## chalcopyrite CuGaSe2(110), thickness t = 7.9 Å
LDA results
ionization potential (IP): 5.17 eV

## wurtzite AlN (P63mc), (10-10) surface, 10.8 Å film
HSE06@PBE results
ionization potential (IP): 6.56 eV
experimental value: AlN (P63mc): ionisation energy = 9.5 eV (air-exposed epitaxial film, unchanged after sputter and anneal, synchrotron ARUPS)

## β-tin-type InSb(100) (I-4m2, No. 119), thickness t = 11.9 Å
PBE results
electron work function: 4.35 eV
experimental value: InSb (F-43m): work function = 4.77 eV (300 K, photoelectric emission)

## BiSbNi2 (P-6m2)
SevenNet-l3i5 (machine-learned potential) results
V/N: 18.6 Å³/atom

## fluorite-type CoSi2, neutral Si monovacancy (VSi), 24-atom simulation cell
LDA results
average nearest-neighbor outward relaxation at the defect site: -0.005 Å
greatest distance moved by any host atom: 0.008 Å

## tetragonal Au4 Ca1 O8 Sr1 (I-4, No. 82)
PBE0 results
computed maximum gap around the Fermi energy: 4.059 eV
computed energy of the lowest unoccupied state relative to the highest occupied state: 4.059 eV

## orthorhombic Al1 Au1 Se2 (Pmn2_1, No. 31), freestanding sheet, 3-layer
HSE06@PBE results
computed smallest valence-to-conduction band gap at the same k-point: 1.114 eV

## monoclinic Se4 Ti1 Zr1 (P2/m, No. 10), neutral Zr-on-Ti antisite defect (ZrTi), 24-atom simulation cell
PBE+D3(BJ) results
average nearest-neighbor outward relaxation at the defect site: 0.095 Å
greatest distance moved by any host atom: 0.099 Å